r²SCAN+rVV10 predicts that the non-polar Pbcn phase of Hf0.5Zr0.5O2 with 3.12% of the cations replaced by Ge (stress-free, one quasi-random Zr16Hf15GeO64 cell) has a mean q_B(Ge) of 2.55 e, a mean q_B(Hf) of 2.74 e, a mean q_B(Zr) of 2.70 e and a mean q_B(O) of -1.36 e.

r²SCAN+rVV10 gives Ge-doped tetragonal ZrO2 (P42/nmc) with 6.25% of the cation sites substituted (clamped to the polar phase's (001) plane at -2% biaxial strain, in its own lowest orientation, one quasi-random Zr30Ge2O64 cell) a mean q_B(Ge) of 2.49 e, a mean q_B(Zr) of 2.70 e and a mean q_B(O) of -1.34 e.

r²SCAN+rVV10 predicts that monoclinic (P21/c) ZrO2 with Ge on 18.8% of the cation sites (stress-free, one quasi-random Zr26Ge6O64 cell) (remark: the monoclinic phase is strongly distorted) has a mean q_B(Ge) of 2.51 e, a mean q_B(Zr) of 2.68 e and a mean q_B(O) of -1.33 e.

r²SCAN+rVV10 predicts that tetragonal (P42/nmc) Hf0.5Zr0.5O2 with Ge on 3.12% of the cation sites and uncompensated vacancies on 1.56% of the O sites (stress-free, one quasi-random Zr16Hf15GeO63 cell) (remark: the tetragonal cell is distorted, and is tetragonal only on average) has a mean q_B(Ge) of 1.35 e, a mean q_B(Hf) of 2.73 e, a mean q_B(Zr) of 2.69 e and a mean q_B(O) of -1.36 e.

r²SCAN+rVV10 gives Ge-doped antipolar orthorhombic Pbca Hf0.5Zr0.5O2 with 6.25% of the cation sites occupied by Ge (clamped to the polar phase's (111) plane at +2% biaxial strain, in its own lowest orientation, one quasi-random Hf15Zr15Ge2O64 cell) a mean q_B(Ge) of 2.47 e, a mean q_B(Hf) of 2.73 e, a mean q_B(Zr) of 2.69 e and a mean q_B(O) of -1.35 e.

r²SCAN+rVV10 gives tetragonal (P42/nmc) Hf0.5Zr0.5O2 with Ge on 6.25% of the cation sites (stress-free, one quasi-random Hf15Zr15Ge2O64 cell) a mean q_B(Ge) of 2.49 e, a mean q_B(Hf) of 2.74 e, a mean q_B(Zr) of 2.70 e and a mean q_B(O) of -1.35 e.

r²SCAN+rVV10 gives polar orthorhombic (Pca21) ZrO2 with Ge on 3.12% of the cation sites and uncompensated vacancies on 1.56% of the O sites (stress-free, one quasi-random Zr31GeO63 cell) a mean q_B(Ge) of 1.36 e, a mean q_B(Zr) of 2.69 e and a mean q_B(O) of -1.34 e.

r²SCAN+rVV10 gives Ge-doped tetragonal ZrO2 (P42/nmc) with 12.5% of the cation sites substituted (stress-free, one quasi-random Zr28Ge4O64 cell) (remark: the tetragonal cell is distorted, and is tetragonal only on average) a mean q_B(Ge) of 2.52 e, a mean q_B(Zr) of 2.70 e and a mean q_B(O) of -1.34 e.

r²SCAN+rVV10 predicts that Ge-doped antipolar orthorhombic Pbca Hf0.5Zr0.5O2 with 25% of the cation sites occupied by Ge (stress-free, one quasi-random Hf12Zr12Ge8O64 cell) has a mean q_B(Ge) of 2.50 e, a mean q_B(Hf) of 2.73 e, a mean q_B(Zr) of 2.69 e and a mean q_B(O) of -1.33 e.

r²SCAN+rVV10 predicts that Pbca ZrO2 doped with 6.25% Ge on the cation sublattice plus 3.12% uncompensated vacancies on the O sublattice (stress-free, one quasi-random Zr30Ge2O62 cell) has a mean q_B(Ge) of 1.36 e, a mean q_B(Zr) of 2.68 e and a mean q_B(O) of -1.34 e.

r²SCAN+rVV10 gives Ge,Ti-codoped polar orthorhombic Hf0.5Zr0.5O2 (Pca2₁) with 3.12% Ge and 3.12% Ti on the cation sites (stress-free, one quasi-random Hf15Zr15GeTiO64 cell) a mean q_B(Ge) of 2.51 e, a mean q_B(Hf) of 2.73 e, a mean q_B(Zr) of 2.69 e, a mean q_B(Ti) of 2.36 e and a mean q_B(O) of -1.35 e.

r²SCAN+rVV10 predicts that Ge-doped antipolar orthorhombic Pbca HfO2 with 25% of the cation sites occupied by Ge (stress-free, one quasi-random Hf24Ge8O64 cell) has a mean q_B(Ge) of 2.51 e, a mean q_B(Hf) of 2.73 e and a mean q_B(O) of -1.34 e.